DFT results

| compound | space group | case | theory | remark | result |
|---|---|---|---|---|---|
| Al<sub>2</sub>B<sub>2</sub>N<sub>3</sub>As | R3m, no. 160 | - | PBE+D3(BJ) | - | density of states within about 0.2 eV of the Fermi level 0.098 states/eV per atom |
| intermetallic Fe<sub>4</sub>Co<sub>5</sub>Ni | P4/mmm, no. 123 | -3% uniaxial strain along [100] | r2SCAN meta-GGA | - | density of states within about 0.2 eV of the Fermi level 0.502 states/eV per atom; spin polarisation near the Fermi level -46.33 %; largest spin moment on one atom 2.978 μB; energy relative to the unstrained cell 6.532 meV/atom; uniaxial stress, positive in tension -5.677 GPa |
| CuSnO<sub>2</sub> (copper tin oxide) | Pm, no. 6 | - | rev-vdW-DF2 | - | density of states within about 0.2 eV of the Fermi level 0.301 states/eV per atom; mean Fermi velocity 3.505 10⁵ m/s |
| L10 ZnPt | P4/mmm, no. 123 | at 3 GPa | DFT (PBE) | - | density of states within about 0.2 eV of the Fermi level 0.221 states/eV per atom; mean Fermi velocity 11.48 10⁵ m/s |
| intermetallic CoRhNiAl<sub>3</sub> | P4mm, no. 99 | on the lattice of IrRhNiAl3 | DFT (PBEsol) | - | density of states within about 0.2 eV of the Fermi level 0.444 states/eV per atom; spin polarisation near the Fermi level 12.01 %; largest spin moment on one atom 0.508 μB; Drude plasma energy (mean over directions) 4.589 eV; Drude plasma energy (in the basal plane) 4.720 eV; resistivity times mean free path, ρλ (mean over directions) 12.85 10⁻¹⁶ Ω m² |
| Ta2SnS6 | C2/m | - | PBE+D3(BJ) | - | density of states within about 0.2 eV of the Fermi level 0.219 states/eV per atom |
| PtPdNi<sub>2</sub>Ge<sub>4</sub> (platinum palladium nickel germanide) | Pm, no. 6 | +2% biaxial strain in the (001) plane | DFT (PBEsol) | doubtful: the average over energy may be far from the value at the Fermi level itself, and can even change the other way | density of states within about 0.2 eV of the Fermi level 0.283 states/eV per atom |
| Sn<sub>2</sub>Si<sub>3</sub> (tin silicide) | Imm2, no. 44 | - | DFT-LDA | - | density of states within about 0.2 eV of the Fermi level 0.054 states/eV per atom |